First-principles data

ZnSnAs2(100) covered by MgSiAs2(001); r²SCAN+rVV10 with dielectric-dependent hybrid r²SCAN band edges (remark: not checked against measurements); valence band offset of the film with respect to the substrate -0.56 eV; conduction band offset of the film with respect to the substrate 0.79 eV
Pb(110)/Si2N2O(110) interface; r²SCAN+rVV10 (remark: this method failed a lab check: work of separation); work of separation 1.03 J m-2
WSi2(101)/PtCoO2(01-12) interface; r²SCAN+rVV10; work of separation 2.39 J m-2; shortest film–substrate distance 1.71 angstrom; contact potential across the interface 0.06 eV
ErSb on top of GaAs(100); r2SCAN; areal energy density of the interface 0.45 J m-2
film of amorphous Be0.8Ti0.2O1.03N0.11 on GaN; r²SCAN with hybrid band edges (remark: a learned potential made the glass); valence band offset of the semiconductor with respect to the insulator 1.125 eV
SrNb4O6(001)/Sr2ZnN2(001) interface; r²SCAN+rVV10; shortest film–substrate distance 2.25 angstrom; interface dipole potential 2.48 eV
largely disordered BeZn/amorphous HfO2 gate stack, interfacial oxygen 7 nm⁻²; r2SCAN (remark: a learned potential made the glass; this method failed its lab check); effective work function of the metal on the dielectric 3.850 eV
Sn(100)/1L-PbI2 contact; r²SCAN+rVV10 with HSE06 band edges (remark: this method failed a lab check: a barrier's change between two contacts, against spectra); p-type SBH 2.648 eV